Computed values

* HfW2TiO8 [Immm], (001) surface, 10.3 Å film: BEEF-vdW theoretical electronic band gap 0.00 eV